Relaxed structures from a DFT study of Ge substituting for Rh at the Σ3 (112)[1-10] symmetric tilt grain boundary in CsCl-type RhAl

They can include metastable forms and reference structures, such as a clean host or a free molecule. Learned potentials proposed many of the starting structures, and made any amorphous part.

A slab (Al96GeRh95), relaxed in r2SCAN with the first 24 atoms held:
192
Lattice="8.4246 5.159 0 -8.4246 5.159 0 0 0 41.01" pbc="T T F"
Rh -4.213 4.344 18.525
Rh 0 4.344 18.525
Rh 4.213 4.344 18.525
Rh 0 9.503 18.525
Al 0 1.785 18.557
Al -4.212 6.944 18.557
Al 0 6.944 18.557
Al 4.212 6.944 18.557
Rh -2.107 2.648 19.896
Rh 2.106 2.648 19.896
Al -6.319 5.22 19.896
Al -2.106 5.22 19.896
Al 2.106 5.22 19.896
Al 6.318 5.22 19.896
Rh -2.106 7.807 19.896
Rh 2.106 7.807 19.896
Al 0 1.784 21.236
Al -4.212 6.943 21.236
Al 0 6.943 21.236
Al 4.212 6.943 21.236
Rh -4.213 4.344 21.27
Rh 0 4.344 21.27
Rh 4.213 4.344 21.27
Rh 0 9.503 21.27
Ge 4.202 5.844 6.307
Al 4.198 3.216 6.51
Al -4.226 3.446 6.468
Al 0.001 3.449 6.509
Al -0.033 8.608 6.51
Rh -0.004 0.852 6.589
Rh -4.227 5.943 6.579
Rh -0.023 6.01 6.59
Al 2.101 1.665 7.506
Al -2.127 6.826 7.503
Al -2.045 1.719 7.597
Rh -6.323 4.201 7.639
Rh -2.132 4.205 7.64
Rh 2.202 4.319 7.608
Rh 6.196 4.322 7.608
Al 2.019 6.874 7.599
Al -0.003 0.009 8.851
Rh 0.041 2.604 8.903
Al -4.225 5.132 8.858
Al 4.199 5.123 8.939
Al -0.021 5.168 8.851
Rh 4.2 7.642 8.851
Rh -4.224 7.719 8.913
Rh -0.067 7.763 8.904
Al -2.114 3.45 10.031
Al 2.11 3.455 10.039
Al -2.133 8.614 10.04
Al 2.091 8.61 10.03
Rh -6.323 6.031 10.088
Rh -2.122 6.031 10.088
Rh 2.081 6.036 10.096
Rh 6.321 6.036 10.095
Al 0.003 1.734 11.295
Rh -4.222 4.293 11.286
Rh -0.004 4.311 11.294
Rh 4.203 4.305 11.321
Al -4.221 6.876 11.301
Al -0.022 6.893 11.296
Al 4.203 6.889 11.294
Rh -0.015 9.471 11.294
Rh -2.112 2.605 12.51
Rh 2.102 2.604 12.519
Al -6.327 5.177 12.496
Al -2.114 5.177 12.496
Al 2.092 5.179 12.51
Al 6.316 5.179 12.51
Rh -2.118 7.763 12.521
Rh 2.096 7.764 12.51
Rh -0.005 0.879 13.719
Al -4.219 3.463 13.719
Al -0.006 3.466 13.72
Al 4.206 3.461 13.734
Rh -4.219 6.034 13.72
Rh -0.008 6.038 13.719
Rh 4.205 6.039 13.718
Al -0.007 8.625 13.72
Al -2.11 1.746 14.947
Al 2.102 1.745 14.949
Rh -6.323 4.331 14.94
Rh -2.112 4.331 14.94
Rh 2.101 4.332 14.945
Rh 6.313 4.332 14.945
Al -2.111 6.904 14.949
Al 2.1 6.905 14.947
Rh -4.216 2.608 16.12
Rh -0.004 2.609 16.121
Rh 4.209 2.607 16.126
Rh -0.004 7.768 16.121
Al -0.003 0.035 16.169
Al -4.216 5.192 16.169
Al -0.005 5.194 16.169
Al 4.209 5.195 16.171
Al -2.108 3.477 17.413
Al 2.104 3.477 17.415
Rh -6.32 6.069 17.386
Rh -2.108 6.069 17.387
Rh 2.104 6.07 17.387
Rh 6.317 6.07 17.387
Al -2.107 8.636 17.415
Al 2.105 8.636 17.413
Al -2.107 3.478 22.377
Al 2.106 3.478 22.377
Rh -6.319 6.071 22.406
Rh -2.107 6.071 22.406
Rh 2.105 6.071 22.406
Rh 6.317 6.071 22.407
Al -2.107 8.637 22.377
Al 2.105 8.637 22.377
Al -0.002 0.038 23.624
Al -4.214 5.197 23.624
Al -0.002 5.197 23.624
Al 4.21 5.197 23.624
Rh -4.214 2.612 23.671
Rh -0.001 2.612 23.671
Rh 4.211 2.612 23.672
Rh -0.002 7.771 23.671
Al -2.109 1.748 24.841
Al 2.104 1.748 24.841
Al -2.109 6.907 24.841
Al 2.104 6.907 24.841
Rh -6.321 4.333 24.851
Rh -2.109 4.332 24.851
Rh 2.104 4.332 24.851
Rh 6.316 4.332 24.851
Rh -0.003 0.887 26.071
Al -4.215 3.472 26.075
Al -0.003 3.472 26.075
Al 4.209 3.472 26.075
Rh -4.216 6.046 26.071
Rh -0.003 6.046 26.071
Rh 4.209 6.046 26.071
Al -0.003 8.631 26.075
Rh -2.11 2.604 27.28
Rh 2.102 2.604 27.28
Al -6.323 5.184 27.282
Al -2.111 5.184 27.282
Al 2.102 5.184 27.282
Al 6.314 5.184 27.282
Rh -2.11 7.763 27.28
Rh 2.102 7.763 27.28
Al -0.005 1.741 28.509
Rh -4.217 4.328 28.489
Rh -0.005 4.328 28.489
Rh 4.207 4.328 28.489
Al -4.217 6.9 28.509
Al -0.005 6.9 28.509
Al 4.207 6.9 28.509
Rh -0.005 9.487 28.489
Al -2.111 3.451 29.714
Al 2.101 3.451 29.714
Rh -6.324 6.031 29.702
Rh -2.112 6.031 29.702
Rh 2.101 6.031 29.702
Rh 6.313 6.031 29.702
Al -2.111 8.61 29.714
Al 2.101 8.61 29.714
Rh -4.218 2.595 30.906
Rh -0.006 2.595 30.906
Rh 4.206 2.595 30.906
Rh -0.006 7.754 30.906
Al -0.006 0.013 30.972
Al -4.218 5.172 30.972
Al -0.006 5.172 30.972
Al 4.206 5.172 30.972
Rh -6.325 4.3 32.092
Rh -2.112 4.3 32.092
Rh 2.1 4.3 32.092
Rh 6.312 4.3 32.092
Al -2.112 1.726 32.151
Al 2.1 1.726 32.151
Al -2.112 6.885 32.151
Al 2.1 6.885 32.151
Rh -0.004 0.804 33.357
Rh -4.216 5.963 33.357
Rh -0.004 5.963 33.357
Rh 4.208 5.963 33.357
Al -4.217 3.407 33.482
Al -0.005 3.407 33.482
Al 4.207 3.407 33.482
Al -0.005 8.566 33.482
Rh -2.11 2.566 34.42
Rh 2.102 2.567 34.42
Rh -2.11 7.725 34.42
Rh 2.102 7.726 34.42
Al -6.322 5.155 34.494
Al -2.11 5.155 34.494
Al 2.102 5.155 34.494
Al 6.314 5.155 34.494

A slab (Al96GeRh95), relaxed in r2SCAN with the first 24 atoms held:
192
Lattice="8.4246 5.159 0 -8.4246 5.159 0 0 0 41.01" pbc="T T F"
Rh -4.213 4.344 18.525
Rh 0 4.344 18.525
Rh 4.213 4.344 18.525
Rh 0 9.503 18.525
Al 0 1.785 18.557
Al -4.212 6.944 18.557
Al 0 6.944 18.557
Al 4.212 6.944 18.557
Rh -2.107 2.648 19.896
Rh 2.106 2.648 19.896
Al -6.319 5.22 19.896
Al -2.106 5.22 19.896
Al 2.106 5.22 19.896
Al 6.318 5.22 19.896
Rh -2.106 7.807 19.896
Rh 2.106 7.807 19.896
Al 0 1.784 21.236
Al -4.212 6.943 21.236
Al 0 6.943 21.236
Al 4.212 6.943 21.236
Rh -4.213 4.344 21.27
Rh 0 4.344 21.27
Rh 4.213 4.344 21.27
Rh 0 9.503 21.27
Al -4.215 3.425 6.513
Al -0.003 3.425 6.513
Al 4.209 3.425 6.513
Al -0.003 8.584 6.513
Rh -0.003 0.835 6.587
Rh -4.215 5.994 6.587
Rh -0.003 5.994 6.587
Rh 4.209 5.994 6.587
Al -2.11 1.677 7.526
Al 2.102 1.677 7.526
Al -2.11 6.836 7.526
Al 2.102 6.836 7.526
Rh -6.322 4.233 7.651
Rh -2.109 4.233 7.651
Rh 2.103 4.233 7.651
Rh 6.315 4.233 7.651
Rh -0.005 2.571 8.915
Al -4.217 5.156 8.858
Al -0.005 5.156 8.858
Al 4.207 5.156 8.858
Al 8.42 5.156 8.858
Rh -4.217 7.729 8.915
Rh -0.005 7.729 8.915
Rh 4.207 7.729 8.915
Al -2.111 3.442 10.038
Al 2.101 3.442 10.038
Al -2.111 8.601 10.038
Al 2.101 8.601 10.038
Rh -6.323 6.025 10.101
Rh -2.111 6.025 10.101
Rh 2.101 6.025 10.101
Rh 6.313 6.025 10.101
Al -0.004 1.724 11.295
Rh -4.217 4.303 11.304
Rh -0.005 4.303 11.304
Rh 4.208 4.303 11.304
Al -4.217 6.883 11.295
Al -0.004 6.883 11.295
Al 4.208 6.883 11.295
Rh -0.005 9.462 11.304
Rh -2.11 2.601 12.522
Rh 2.102 2.601 12.522
Al -6.322 5.173 12.501
Al -2.11 5.173 12.501
Al 2.102 5.173 12.501
Al 6.314 5.173 12.501
Rh -2.11 7.76 12.522
Rh 2.102 7.76 12.522
Rh -0.003 0.875 13.721
Al -4.216 3.462 13.721
Al -0.003 3.462 13.721
Al 4.209 3.462 13.721
Rh -4.216 6.034 13.721
Rh -0.003 6.034 13.721
Rh 4.209 6.034 13.721
Al -0.003 8.621 13.721
Al -2.109 1.744 14.948
Al 2.104 1.743 14.948
Rh -6.321 4.33 14.945
Rh -2.109 4.33 14.946
Rh 2.104 4.33 14.945
Rh 6.316 4.33 14.946
Al -2.109 6.902 14.948
Al 2.104 6.902 14.948
Rh -4.214 2.607 16.123
Rh -0.001 2.607 16.123
Rh 4.211 2.607 16.123
Rh -0.002 7.766 16.123
Al -0.002 0.033 16.169
Al -4.214 5.193 16.169
Al -0.002 5.192 16.169
Al 4.21 5.192 16.169
Al -2.107 3.476 17.414
Al 2.106 3.476 17.414
Rh -6.319 6.069 17.387
Rh -2.107 6.069 17.387
Rh 2.105 6.069 17.387
Rh 6.317 6.069 17.387
Al -2.107 8.635 17.414
Al 2.105 8.635 17.413
Al -2.107 3.474 22.378
Al 2.105 3.473 22.378
Rh -6.32 6.067 22.407
Rh -2.107 6.067 22.407
Rh 2.104 6.066 22.407
Rh 6.317 6.066 22.407
Al -2.107 8.633 22.378
Al 2.105 8.632 22.378
Al -0.002 0.028 23.626
Al -4.215 5.188 23.624
Al -0.003 5.188 23.626
Al 4.21 5.189 23.624
Rh -4.215 2.606 23.671
Rh -0.002 2.602 23.673
Rh 4.21 2.604 23.671
Rh -0.002 7.761 23.673
Al -2.109 1.736 24.841
Al 2.103 1.736 24.842
Al -2.11 6.895 24.842
Al 2.103 6.895 24.841
Rh -6.322 4.32 24.854
Rh -2.108 4.32 24.853
Rh 2.102 4.319 24.853
Rh 6.316 4.32 24.853
Rh -0.003 0.868 26.075
Al -4.216 3.457 26.079
Al -0.005 3.454 26.076
Al 4.208 3.458 26.071
Rh -4.216 6.03 26.068
Rh -0.006 6.028 26.075
Rh 4.207 6.035 26.066
Al -0.004 8.614 26.076
Rh -2.107 2.581 27.283
Rh 2.101 2.584 27.283
Al -6.32 5.164 27.288
Al -2.115 5.163 27.288
Al 2.101 5.166 27.282
Al 6.313 5.167 27.281
Rh -2.111 7.743 27.284
Rh 2.096 7.741 27.282
Al 0.001 1.715 28.513
Rh -4.219 4.302 28.489
Rh -0.006 4.304 28.494
Rh 4.206 4.318 28.477
Al -4.219 6.875 28.498
Al -0.014 6.874 28.513
Al 4.206 6.884 28.509
Rh -0.007 9.464 28.496
Al -2.108 3.425 29.714
Al 2.103 3.427 29.713
Rh -6.311 6.002 29.711
Rh -2.128 6.002 29.71
Rh 2.098 6.004 29.712
Rh 6.312 6.004 29.714
Al -2.117 8.586 29.714
Al 2.093 8.585 29.714
Rh -4.222 2.591 30.906
Rh 0.012 2.554 30.903
Rh -4.221 7.732 30.888
Rh -0.028 7.714 30.903
Al -0.012 5.14 30.967
Al -4.219 5.174 31.037
Al 4.204 5.154 30.957
Al -0.005 10.298 30.967
Al -2.11 1.7 32.147
Rh 2.082 4.245 32.12
Rh 6.324 4.245 32.121
Rh -6.326 4.282 32.09
Rh -2.116 4.279 32.088
Al 2.09 6.859 32.146
Al 2.151 1.671 32.174
Al -2.168 6.829 32.174
Rh -0.015 0.785 33.348
Al 4.202 3.395 33.346
Rh -0.006 5.946 33.347
Rh 4.202 5.949 33.326
Al -4.221 3.388 33.425
Al -0.021 3.372 33.471
Al 0.002 8.53 33.472
Rh -2.141 2.58 34.414
Rh 2.122 7.742 34.413
Rh 2.145 2.491 34.489
Al -6.361 5.122 34.486
Al -2.085 5.122 34.482
Al 2.137 5.148 34.511
Al 6.265 5.146 34.513
Rh -2.165 7.65 34.489
Ge -4.222 7.314 35.633
